DFT results

Formula  Symmetry  System  Functional  M_tot per cell [Bohr magnetons]  max. atomic spin moment m_s [Bohr magnetons]
tetragonal SrCaCr2O8  I-4m2  neutral oxygen vacancy (site 2 of 2), 36-atom cell  DFT (r2SCAN)  2  1.392
RhAlCl6  -  Ni substituting for Rh in a sheet, 1 in 4  vdW-DF-cx  1  0.879
monoclinic AlSeI  C2/m  tellurium incorporated on the iodine sublattice, 1 in 12  r2SCAN+D3(BJ)  1  0.403
CoN2O2I  Pnma  neutral N vacancy (site 1 of 2), 48-atom cell  r2SCAN+rVV10  3  1.992